orthorhombic BaVCrO4 [Pmmn]
functional: PBE+U
lattice constant a: 6.069 Å
b-axis lattice constant: 12.38 Å
c-axis length: 5.302 Å

MoNb5CN5 [P3m1], at 8 GPa
functional: DFT (r2SCAN)
lattice constant a: 3.092 Å
c-axis length: 15.19 Å
density: 8.481 g/cm3
⟨dNN⟩: 2.173 Å
mean Mo-site bond distance (CN = 6): 2.179 Å

monoclinic BaNi2GeAs [C2/m], C2/m-ordered, unlike-pair fraction 44%
functional: DFT (PBEsol)
lattice constant a: 12.03 Å
b-axis lattice constant: 4.148 Å
c-axis length: 8.482 Å
density: 6.827 g/cm3
⟨dNN⟩: 2.517 Å
conventional-cell β: 112.4 °

Pb2BiTaO6 [Amm2], +0.8% biaxial strain in the (001) plane
functional: DFT (PBE)
lattice constant a: 8.175 Å
b-axis lattice constant: 6.445 Å
c-axis length: 6.794 Å
density: 8.354 g/cm3
⟨dNN⟩: 2.084 Å
smallest first-neighbour distance of tantalum: 1.847 Å

HfZrO4 [P-4m2], at 6 GPa
functional: DFT (PBE)
lattice constant a: 3.576 Å
c-axis length: 5.168 Å
density: 8.383 g/cm3
⟨dNN⟩: 2.070 Å
smallest first-neighbour distance of oxygen: 2.065 Å
d_max from O to its first coordination shell: 2.075 Å

monoclinic HfNbSi2O8 [P2], -1.2% [100] uniaxial strain
functional: DFT (PBE)
lattice constant a: 5.203 Å
b-axis lattice constant: 5.378 Å
c-axis length: 5.312 Å
density: 5.722 g/cm3
⟨dNN⟩: 1.839 Å
smallest first-neighbour distance of hafnium: 2.058 Å

chromium(III) oxide chloride, sheet
functional: DFT (PBEsol)
lattice constant a: 3.162 Å
b-axis lattice constant: 3.836 Å
⟨dNN⟩: 2.080 Å
thickness between the outermost atoms: 5.043 Å
smallest first-neighbour distance of oxygen: 1.967 Å
d_max from O to its first coordination shell: 2.016 Å

Sc2ZrAs2Se2 [Pmmm], +3% biaxial strain in the (010) plane
functional: DFT (PBEsol)
lattice constant a: 5.495 Å
b-axis lattice constant: 5.312 Å
c-axis length: 5.526 Å
density: 5.033 g/cm3
⟨dNN⟩: 2.669 Å
smallest first-neighbour distance of selenium: 2.656 Å

tetragonal VNb2GeSi5 [I4mm], at a pressure of 9 GPa
functional: DFT (PBE)
lattice constant a: 3.201 Å
c-axis length: 24.23 Å
density: 6.019 g/cm3
⟨dNN⟩: 2.600 Å
smallest first-neighbour distance of silicon: 2.546 Å
d_max from Si to its first coordination shell: 2.807 Å

tetragonal YSc2AlN4 [I4/mmm]
functional: DFT (r2SCAN)
lattice constant a: 4.600 Å
c-axis length: 8.810 Å
density: 4.665 g/cm3
⟨dNN⟩: 2.145 Å

MgHgI4 [P-4m2], +0.75% biaxial strain in the (001) plane
functional: PBE+D3(BJ)
lattice constant a: 4.387 Å
c-axis length: 12.48 Å
density: 5.063 g/cm3
⟨dNN⟩: 2.792 Å
smallest first-neighbour distance of iodine: 2.748 Å
d_max from I to its first coordination shell: 2.835 Å

monoclinic ordered Sc0.375In0.25Al0.375N [Cm], (010) biaxial strain, ε = +1.5%
functional: DFT (PBE)
lattice constant a: 9.959 Å
b-axis lattice constant: 4.423 Å
c-axis length: 9.005 Å
density: 5.235 g/cm3
⟨dNN⟩: 2.107 Å
smallest first-neighbour distance of indium: 2.220 Å

orthorhombic WTiO4 [Pnc2]
functional: DFT (PBEsol)
lattice constant a: 4.940 Å
b-axis lattice constant: 4.618 Å
c-axis length: 5.624 Å
density: 7.654 g/cm3
⟨dNN⟩: 1.943 Å
smallest first-neighbour distance of oxygen: 1.928 Å

trigonal ordered Mg0.5Zn0.5O [P3m1], (0001) biaxial strain, ε = +1%
functional: DFT-LDA
lattice constant a: 3.264 Å
c-axis length: 5.004 Å
density: 4.378 g/cm3
⟨dNN⟩: 1.958 Å
smallest first-neighbour distance of zinc: 1.964 Å
d_max from Zn to its first coordination shell: 1.965 Å

tetragonal PbHfO2S [P4/mmm], at a pressure of 3 GPa
functional: DFT (PBE)
lattice constant a: 4.104 Å
c-axis length: 5.125 Å
density: 8.652 g/cm3
⟨dNN⟩: 2.324 Å
smallest first-neighbour distance of hafnium: 2.052 Å
d_max from Hf to its first coordination shell: 2.052 Å

tetragonal NaLaCrO4 [P4/nmm]
functional: PBE+U
lattice constant a: 3.797 Å
c-axis length: 12.71 Å